crystal; case; functional; remark; isotropic ⁶⁹Ga hyperfine coupling a [MHz]; axial ⁶⁹Ga hyperfine coupling b (A∥ = a + 2b) [MHz]
GaN; (Cd_Ga + Mn_Ga) complex, charge 0, spin 3/2, about Cs symmetry, nucleus: Ga with 4 N at 1.94 to 1.95 Å, 3.22 Å from the atom with the most spin, mean of 2 alike; DD-PBE0 on HSE06 geometries; the isotropic part lacks core polarization; 20.2; 1.73